According to mTASK, the (001) surface plane of Cs<sub>2</sub>PdH<sub>2</sub> (space group Pnnm) (13.6-Å-thick slab) has an ionization potential of 2.3 eV.